Calculated properties

formula  symmetry  case  theory  calculated direct band gap [eV]
SiN2  Pa-3  -1.2% uniaxial strain along [001]  r2SCAN  6.333